First-principles data

Fe–Cu–Si–B amorphous alloy (82.6 at.% Fe, 1 at.% Cu, 3.1 at.% Si and 13.3 at.% B) by r2SCAN meta-GGA (remark: a learned potential made the glass) -> density 7.37 g/cm³
a-Hf<sub>0.65</sub>Al<sub>0.35</sub>O<sub>x</sub> by r²SCAN+rVV10 (remark: a learned potential made the glass) -> density 7.68 g/cm³
a-Si-Sr-O-N (cation ratio Si:Sr = 84:16, N/(N+O) = 0.57) by r²SCAN+rVV10 (remark: a learned potential made the glass) -> density 3.162 g/cm³, Young's modulus 140.815 GPa, mean coordination of the cations 4.468, mean bond length 1.953 Å, formation energy -1.896 eV/atom
amorphous Ta40Ge32W28 oxide by r²SCAN+rVV10 (remark: a learned potential made the glass) -> density 5.696 g/cm³, Young's modulus 57.849 GPa, mean coordination of the cations 4.988, mean bond length 1.873 Å, formation energy -2.382 eV/atom